crystal & system & theory & remark & encounter complex energy relative to the infinitely separated molecule and glass [eV] \\
\hline
amorphous SiCN:H dielectric whose H atomic fraction is 39% (represented by Si$_{36}$N$_{22}$C$_{28}$H$_{54}$) & reaction Si-N + H2 → Si-H + H-N of one molecule with one Si-N bond, attack on Si bonded to 1 N and 3 C, at one 1.79 Å bond chosen for a low-energy TS, the leaving N linking 3 Si with angles of 106° and 115° to that bond & r2SCAN+rVV10 & not checked against measurements; the glass is a bond-switching model & -0.10 \\
Si$_{4}$O$_{5}$N$_{2}$ (amorphous) & reaction Si-O + H2O → Si-OH + H-O of one molecule with one Si-O bond, at a typical Si–O–Si linkage of 149°, breaking bond 1.61 Å, target Si bonded to 3 O and 1 N, leaving O to 2 Si & r2SCAN on r2SCAN+rVV10 geometries & not checked against measurements; a learned potential made the glass & 0.05 \\
BPSG (Si$_{28}$B$_{6}$P$_{4}$O$_{75}$ model, Si:B:P = 14:3:2) & reaction Si-O + H2 → Si-H + H-O of one molecule with one Si-O bond, single reaction site picked for a low TS: breaking bond 1.6 Å, first shell of attacked Si 4 O, first shell of leaving O 2 Si, angle at leaving atom 149° & rev-vdW-DF2 on r2SCAN+rVV10 geometries & not checked against measurements; the glass is a bond-switching model & 0.18 \\
amorphous SiCN:H dielectric whose H atomic fraction is 21% (represented by Si$_{46}$N$_{32}$C$_{26}$H$_{28}$) & reaction Si-H + H2O → Si-OH + H2 of one molecule with one Si-H bond, at one 1.49 Å bond picked for a low transition state and for a low product, with the attacked Si bonded to 1 H and 3 N, and the leaving H to 1 Si & rev-vdW-DF2 on r2SCAN+rVV10 geometries & not checked against measurements; the glass is a bond-switching model; this glass's gap and easiest reactions may be those of defects & -0.65 \\